Computed values

[PBE+U] Ba5Cr5O14 (No. 12): a-axis length = 10.08 Å, b-axis lattice constant = 5.800 Å, unit-cell parameter c = 12.07 Å, conventional unit cell angle β = 90.20 °
[LDA] zinc-blende TeZn, (001) in-plane biaxial strain of +3.6%, no out-of-plane cell relaxation: mh* (harmonic average over directions) = 0.155 m_0, strain energy per atom = 24.34 meV per atom, mean in-plane stress σ∥ (positive = tensile) = 3.774 GPa [expt.: unstrained TeZn (zinc blende, F-43m): hole mass = 0.6 m_e (single value)]
[AM05] Zn4Te2SSe (C2), C2 order: average volume per atom = 24.5 Å³/atom
[WC] ordered Bi2Te1.5Se1.5, nanosheet, biaxial in-plane strain ε = +0.75%: calculated band gap = 0.74 eV
[PBE] face-centered cubic Ru: bulk modulus B = 305 GPa [expt.: Ru (P63/mmc): bulk modulus = 320.8 GPa (298 K, isothermal)]
[PW91] ordered Ta0.5Nb0.5N (No. 6), under biaxial strain of +2% in the (001) plane: DOS within ~0.4 eV of EF = 0.084 states/eV per atom
[PBE] BiBr9Cs3Sb (No. 156), [1-100] axis strained by +2.4%, remaining dimensions unchanged: electron effective mass = 0.46 m_0
[PBE+U] Br4EuZn (No. 88): formation energy from the elements = -1.82 eV atom⁻¹
[PBE] S2Ti, nanosheet: EA = 5.85 eV
[MACE-MPA-0 (machine-learned potential)] CuFeMnNi (No. 47) (remark: not the ground state): softest optical mode frequency at q = 0 (negative if unstable) = 176.6 cm^-1
[PBE] SrHfNi2Sb2 (R3m): formation energy from the elements = -0.64 eV atom⁻¹
[r2SCAN] Ba3Si6N2O12 (P-3), -2% uniaxial strain along [1-100]: average volume per atom = 13.7 Å³/atom
[r2SCAN] Be3In (No. 187), keeping the Be3Al lattice (remark: doubtful: it relaxed to a cell whose proportions differ from the given one's by over 8%): calculated band gap = 0.00 eV
[PBE+D3(BJ)] AlN3P2 (No. 156): DOS within ~0.4 eV of EF = 0.132 states/eV per atom
[HSE06] TiO2 (Fd-3m), at 1.5 GPa: calculated Eg^dir = 4.922 eV [expt.: TiO2 (anatase, I41/amd) at ambient pressure: smallest direct gap = 3.5 eV]
[PBE+D3(BJ)] NbS8W3 (No. 44): mass per unit volume = 7.071 g/cc, mean distance to the closest neighbouring atom = 2.413 Å, a-axis length = 3.191 Å, b-axis lattice constant = 23.97 Å, unit-cell parameter c = 5.533 Å, average Nb-site bond length (6 nearest neighbors) = 2.441 Å
[GLLB-SC] NbO5Ta (No. 6), uniaxial [100] strain of -0.75%: calculated Eg^dir = 4.415 eV
[PBEsol] Na2Cd3Te4 (P-43m), at 1.5 GPa (remark: without LO-TO splitting): maximum zone-center phonon frequency (no LO-TO splitting) = 241 cm^-1
[PET-OMat-S (machine-learned potential)] Co3Fe4Ni (No. 123): isotropic shear modulus μ (Hill approximation) = 49.92 GPa, E_Hill = 136.3 GPa, elastic modulus C11 = 186.2 GPa, elastic modulus C12 = 151.4 GPa, elastic modulus C13 = 163.6 GPa, elastic modulus C33 = 186.4 GPa
[PET-OMAD-S (machine-learned potential)] Al4CuIr (No. 123): formation energy from the elements = -0.35 eV atom⁻¹
[PW91] TaNbC2 (R-3m): DOS within ~0.4 eV of EF = 0.336 states/eV per atom
[PBEsol] HfN3TiW (No. 156): mass per unit volume = 12.28 g/cc, mean distance to the closest neighbouring atom = 2.154 Å, a-axis length = 3.056 Å, unit-cell parameter c = 7.561 Å, average W-site bond length (6 nearest neighbors) = 2.166 Å
[rVV10+SOC] ordered W0.25Mo0.75Se2 (No. 187) (remark: doubtful: it includes the strain energy of another functional's geometry): formation energy from the elements = -0.55 eV atom⁻¹
[PET-MAD-S 1.6 (machine-learned potential)] ordered Sc0.625Al0.375N (No. 187), P-6m2 ordering, 25% unlike pairs: total energy with respect to the P-6m2 configuration with 75% unlike-atom pairs = -37.15 meV per atom